DFT results

formula & space group & system & functional & remark & work function [eV] \\
\hline
SrFeN2 & - & (110) film, about 9 Å thick (on the ordered crystal's own axes), with As for the outermost N & HSE06 hybrid DFT & - & 3.1 \\
orthorhombic ScTiN & Pnma & (100) face, slab thickness = 5.3 Å & r2SCAN+D3(BJ) & doubtful: the cells may differ in a second way, such as a distortion that only some of them made, so their differences needn't come from the stated change & 3.3 \\
orthorhombic YbAu3 & Pmmn & (001) face, slab thickness = 5.2 Å & MS-PBEl & doubtful: the cells may differ in a second way, such as a distortion that only some of them made, so their differences needn't come from the stated change & 4.5 \\
PtAu4 & I4/m & (101) surface, 3.4 Å film & AM05 & - & 5.0 \\
tetragonal ScHfZn2 & P4/mmm & (110) face, slab thickness = 4.6 Å & r2SCAN+SOC & - & 3.7 \\
orthorhombic Cu2InSn & Pmmn & (100) face, slab thickness = 4.1 Å & HISS+SOC & - & 4.5 \\
orthorhombic VPd6Cu5 & Cmmm & (010) face, slab thickness = 11.7 Å & r2SCAN+SOC & - & 4.6 \\
Sr3AgIn & - & film with its surfaces parallel to the (001) planes, t_film ≈ 11 Å, surface ∥ parent {110}_tet, Ga replacing the outermost In & GGA-PBEsol & - & 2.9 \\
tetragonal TiMo2Ga2 & P4/mbm & (100) face, slab thickness = 6.7 Å & GGA-PBEsol & - & 4.4 \\
trigonal ZrTa3Al2C2 & P3m1 & (11-20) face, slab thickness = 7.8 Å & r2SCAN+SOC & - & 3.5 \\
Nb2IrAl3 & - & film with its surfaces parallel to the (10-10) planes, about 9 Å thick, orientation given in the ordered crystal's axes, with gallium in place of the outermost aluminum & r2SCAN meta-GGA & - & 3.9 \\
rhombohedral TiF & R-3m & two-dimensional crystal, thickness 1 layer & DFT-LDA & - & 4.8 \\
Ca3Mg2Zn2 & - & film with its surfaces parallel to the (100) planes, about 11 Å thick, orientation given in the ordered crystal's axes, with cadmium in place of the outermost magnesium & HISS & - & 3.3 \\
hexagonal TiSe2 & P6_3/mmc & two-dimensional crystal, thickness 1 layer & r2SCAN+rVV10 & doubtful & 5.4 \\
monoclinic Ti4CO5 & C2/m & (100) face, slab thickness = 18.3 Å & GGA-PBEsol & - & 3.5 \\
orthorhombic Ca2MgPt2 & Immm & (100) face, slab thickness = 8.6 Å & r2SCAN meta-GGA & - & 3.2 \\
Sc3C & R-3m & (11-20) surface, 4.9 Å film & r2SCAN+rVV10 & - & 3.2 \\
Mg2NiGa3 & - & (010) film, about 8 Å thick (on the ordered crystal's own axes) & HSE06 hybrid DFT & - & 3.9 \\
RuNi8 & I4/mmm & (110) surface, 10.5 Å film & HSE06 hybrid DFT & doubtful: the cells may be in different spin or electronic states, so their differences needn't come from the stated change & 4.1 \\
SnSb3 & R-3m & (0001) surface, 11.0 Å film & r2SCAN meta-GGA & - & 4.6 \\
orthorhombic ZrCoSi & Pnma & (001) face, slab thickness = 7.0 Å & r2SCAN+SOC & - & 3.4 \\
tetragonal PdAuSn & I4mm & (110) face, slab thickness = 12.5 Å & r2SCAN+SOC & - & 4.7 \\
MnCo & Pmma & (100) surface, 11.6 Å film & v2-sregTM & - & 5.4 \\
tetragonal Ti2SiAsTe2 & P-4m2 & two-dimensional crystal, 2-layer-thick film & DFT-LDA & - & 4.9 \\